Simulation summary

When Ga on Al's site next to interstitial H in alpha-Al2O3 in R-3c (net spin 0 μB at charge +1 and 1 μB at charge 0, in a metastable form at charge 0) is calculated with HISS (remark: one charge is never the lowest (negative U); from an extrapolated curve; such barriers missed their lab check, and real ones can be far lower), the classical capture barrier from the configuration-coordinate curves (electron capture at charge +1) is 0.02 eV and the Marcus capture barrier (electron capture at charge +1) is 0.01 eV.
When N on O's site next to Ta on Hf's site in monoclinic HfO2 in P21/c (on the O site with 3 Hf neighbours at a mean 2.08 Å, net spin 0 μB at charge +2 and 1 μB at charge +1) is calculated with HSE06 (remark: one charge is never the lowest (negative U); a lower electronic state was found; the carrier changes its orbital on the way; one vibration describes it poorly; the host also self-traps holes; such barriers missed their lab check, and real ones can be far lower), the classical capture barrier from the configuration-coordinate curves (hole capture at charge +1) is 0.36 eV and the Marcus capture barrier (hole capture at charge +1) is 0.18 eV.
We ran r²SCAN on the vacancy-Si pair (V$_{\mathrm{Ga}}$–Si$_{\mathrm{As}}$) in zincblende gallium arsenide (total magnetic moment 1 μB for q = -1 and 0 μB for q = -2) (remark: one charge is never the lowest (negative U); depends on the cell's size; from an extrapolated curve; such barriers missed their lab check, and real ones can be far lower) and found that its classical capture barrier from the configuration-coordinate curves (hole capture at charge -2) is 0.39 eV.
When the vacancy-Ca pair (V$_{\mathrm{O}}$–Ca$_{\mathrm{Ga}}$) in monoclinic gallium oxide (mean bond lengths 1.91 Å to the 3 Ga neighbours of the O site and 2.00 Å to the 6 O neighbours of the Ga site, net magnetization 1 μB at charge 0 and 0 μB at charge -1, metastable configuration of charge -1) is calculated with HISS (remark: one charge is never the lowest (negative U); the host also self-traps holes; from an extrapolated curve; such barriers missed their lab check, and real ones can be far lower), the classical capture barrier from the configuration-coordinate curves (hole capture at charge -1) is 1.03 eV.
When Ba on Zr's site in monoclinic ZrO2 in P21/c (net spin 2 μB at charge +2 and 1 μB at charge +1) is calculated with HSE06 (remark: the same atoms are lower as another defect; the carrier changes its orbital on the way; from an extrapolated curve; such barriers missed their lab check, and real ones can be far lower), the classical capture barrier from the configuration-coordinate curves (electron capture at charge +2) is 1.78 eV and the Marcus capture barrier (electron capture at charge +2) is 2.15 eV.
We ran r²SCAN on Ni on Sn's site in rutile SnO2 in P42/mnm (net spin 3 μB at charge -1 and 2 μB at charge -2) (remark: the spin is unsure; from an extrapolated curve; such barriers missed their lab check, and real ones can be far lower) and found that its classical capture barrier from the configuration-coordinate curves (hole capture at charge -2) is 0.37 eV.
We ran r²SCAN on the vacancy-Zn pair (V$_{\mathrm{Ga}}$–Zn$_{\mathrm{Ga}}$) in IGZO in P2/m (cation-ordered structure, total magnetic moment 2 μB for q = 0 and 1 μB for q = -1) (remark: the carrier changes its orbital on the way; from an extrapolated curve; such barriers missed their lab check, and real ones can be far lower) and found that its classical capture barrier from the configuration-coordinate curves (electron capture at charge 0) is 0.01 eV.
We ran r²SCAN on a defect pair of the C vacancy and a vanadium dopant on a Si site in 4H-silicon carbide (C_h plus Si_h, net spin 0 μB at charge -1, 1 μB at charge -2, metastable at charge -2) (remark: such barriers missed their lab check, and real ones can be far lower) and found that its classical capture barrier from the configuration-coordinate curves (electron capture at charge -1) is 0.02 eV and its Marcus capture barrier (electron capture at charge -1) is 0.02 eV.
When Zn on Si's site next to interstitial O in diamond cubic Si in Fd-3m (net spin 1 μB at charge -1 and 0 μB at charge -2) is calculated with DD-r2SCAN (remark: the pair isn't bound at some charges; one vibration describes it poorly; from an extrapolated curve; such barriers missed their lab check, and real ones can be far lower), the classical capture barrier from the configuration-coordinate curves (hole capture at charge -2) is 1.67 eV.
When the Li-Al pair (Li$_{\mathrm{Ga}}$–Al$_{\mathrm{Ga}}$) in wurtzite gallium nitride in P6$_{3}$mc (total magnetic moment 3 μB for q = +1 and 2 μB for q = 0) is calculated with r²SCAN (remark: the same atoms are lower as another defect; the spin is unsure; the carrier changes its orbital on the way; one charge would lose its carrier to a band; from an extrapolated curve; such barriers missed their lab check, and real ones can be far lower), the classical capture barrier from the configuration-coordinate curves (hole capture at charge 0) is 0.17 eV and the Marcus capture barrier (hole capture at charge 0) is 0.16 eV.
When a Mn dopant on a Hf site (Mn$_{\mathrm{Hf}}$) in zircon-type hafnium silicate (total magnetic moment 3 μB for q = 0 and 4 μB for q = -1) is calculated with HSE06 (remark: from an extrapolated curve; such barriers missed their lab check, and real ones can be far lower), the classical capture barrier from the configuration-coordinate curves (hole capture at charge -1) is 0.00 eV.
When the C-B pair (C$_{\mathrm{Si}}$–B$_{\mathrm{Si}}$) in β-silicon nitride (total magnetic moment 0 μB for q = -1 and 1 μB for q = -2) is calculated with r²SCAN (remark: the pair isn't bound at some charges; from an extrapolated curve; such barriers missed their lab check, and real ones can be far lower), the classical capture barrier from the configuration-coordinate curves (electron capture at charge -1) is 0.13 eV.
We ran r²SCAN on a Ru dopant on an In site (Ru$_{\mathrm{In}}$) in zincblende indium phosphide (total magnetic moment 0 μB for q = +1 and 1 μB for q = 0) (remark: from an extrapolated curve; such barriers missed their lab check, and real ones can be far lower) and found that its classical capture barrier from the configuration-coordinate curves (electron capture at charge +1) is 0.06 eV.
We ran HSE06 on interstitial O (O$_{\mathrm{i}}$) in wurtzite aluminum nitride (total magnetization (μB): 1 for q = -1, 0 for q = -2, metastable minimum for q = -2) (remark: one charge is never the lowest (negative U); one vibration describes it poorly; such barriers missed their lab check, and real ones can be far lower) and found that its classical capture barrier from the configuration-coordinate curves (electron capture at charge -1) is 0.10 eV, its Marcus capture barrier (electron capture at charge -1) is 0.12 eV, its classical capture barrier from the configuration-coordinate curves (hole capture at charge -2) is 1.45 eV and its Marcus capture barrier (hole capture at charge -2) is 0.29 eV.
We ran r²SCAN on a Re dopant on an In site (Re$_{\mathrm{In}}$) in bixbyite indium oxide (In site with 6 O ligands, mean bond length 2.18 Å, net spin moment 2 μB when the charge is +2 and 3 μB when it is +1, metastable geometry at charge +2) (remark: from an extrapolated curve; such barriers missed their lab check, and real ones can be far lower) and found that its classical capture barrier from the configuration-coordinate curves (electron capture at charge +2) is 0.04 eV and its Marcus capture barrier (electron capture at charge +2) is 0.04 eV.
We ran DD-r2SCAN on an Y dopant on a Zr site (Y$_{\mathrm{Zr}}$) in HZO in Pc (total magnetic moment 2 μB for q = +1 and 1 μB for q = 0) (remark: the same atoms are lower as another defect; the host also self-traps holes; from an extrapolated curve; such barriers missed their lab check, and real ones can be far lower) and found that its classical capture barrier from the configuration-coordinate curves (hole capture at charge 0) is 0.02 eV and its Marcus capture barrier (hole capture at charge 0) is 0.03 eV.
We ran HISS on a Bi dopant on an Y site (Bi$_{\mathrm{Y}}$) in cubic yttrium oxide (Y site type: 6 × O at mean 2.28 Å, spin polarization 1 μB at q = +1 and 0 μB at q = 0) (remark: one charge is never the lowest (negative U); such barriers missed their lab check, and real ones can be far lower) and found that its classical capture barrier from the configuration-coordinate curves (electron capture at charge +1) is 1.91 eV and its Marcus capture barrier (electron capture at charge +1) is 2.09 eV.
We ran HISS on a Zn dopant on a Ti site (Zn$_{\mathrm{Ti}}$) in anatase (titanium dioxide) (total magnetic moment 1 μB for q = -1 and 0 μB for q = -2) (remark: one charge is never the lowest (negative U); such barriers missed their lab check, and real ones can be far lower) and found that its classical capture barrier from the configuration-coordinate curves (electron capture at charge -1) is 0.21 eV and its Marcus capture barrier (electron capture at charge -1) is 0.19 eV.
We ran r²SCAN on the P-B pair (P$_{\mathrm{Si}}$–B$_{\mathrm{Si}}$) in alpha-quartz silica in P3$_{2}$21 (total magnetization (μB): 1 for q = -1, 0 for q = -2, metastable minimum for q = -1) (remark: one charge is never the lowest (negative U); the pair isn't bound at some charges; one vibration describes it poorly; such barriers missed their lab check, and real ones can be far lower) and found that its classical capture barrier from the configuration-coordinate curves (electron capture at charge -1) is 0.26 eV, its Marcus capture barrier (electron capture at charge -1) is 0.11 eV and its Marcus capture barrier (hole capture at charge -2) is 0.52 eV.
When a Re dopant on a Mo site (Re$_{\mathrm{Mo}}$) in molybdenite (molybdenum disulfide) in P6$_{3}$/mmc (total magnetic moment 0 μB for q = +1 and 1 μB for q = 0) is calculated with DD-r2SCAN (remark: the carrier changes its orbital on the way; from an extrapolated curve; such barriers missed their lab check, and real ones can be far lower), the classical capture barrier from the configuration-coordinate curves (electron capture at charge +1) is 0.17 eV.
We ran HISS on a N dopant on an O site (N$_{\mathrm{O}}$) in rhombohedral lanthanum aluminate in R-3c (total magnetization (μB): 0 for q = +3, 1 for q = +2, metastable minimum for q = +2) (remark: it has rearranged away from the named sites; one charge is never the lowest (negative U); from an extrapolated curve; such barriers missed their lab check, and real ones can be far lower) and found that its classical capture barrier from the configuration-coordinate curves (electron capture at charge +3) is 0.02 eV, its Marcus capture barrier (electron capture at charge +3) is 0.02 eV and its Marcus capture barrier (hole capture at charge +2) is 2.32 eV.
When the C-C pair (C$_{\mathrm{Ge}}$–C$_{\mathrm{Ge}}$) in germanium-I (total magnetic moment 0 μB for q = 0 and 1 μB for q = -1) is calculated with HSE06 (remark: a lower electronic state was found; the pair isn't bound at some charges; one vibration describes it poorly; from an extrapolated curve; such barriers missed their lab check, and real ones can be far lower), the classical capture barrier from the configuration-coordinate curves (electron capture at charge 0) is 0.48 eV, the Marcus capture barrier (electron capture at charge 0) is 0.12 eV and the Marcus capture barrier (hole capture at charge -1) is 0.02 eV.
We ran HSE06 on Zn on B's site in BN in F-43m (net spin 1 μB at charge 0 and 0 μB at charge -1) (remark: from an extrapolated curve; such barriers missed their lab check, and real ones can be far lower) and found that its classical capture barrier from the configuration-coordinate curves (hole capture at charge -1) is 0.24 eV.
When a Pt dopant on a Mg site (Pt$_{\mathrm{Mg}}$) in magnesium oxide in Fm-3m (total magnetic moment 1 μB for q = +1 and 2 μB for q = 0) is calculated with HSE06 (remark: a lower electronic state was found; the carrier changes its orbital on the way; such barriers missed their lab check, and real ones can be far lower), the classical capture barrier from the configuration-coordinate curves (electron capture at charge +1) is 0.30 eV, the Marcus capture barrier (electron capture at charge +1) is 0.36 eV and the Marcus capture barrier (hole capture at charge 0) is 0.39 eV.